Computed values

HgPb₃Se₂Te₂ (Cmmm) ((010) biaxial strain, ε = +2.4%) was studied in TPSS, where its volume equals 32.1 Å³/atom.
ordered Sn₀.₅Si₀.₅O₂ (P321) was studied in HSE06, where its volume equals 19.4 Å³/atom.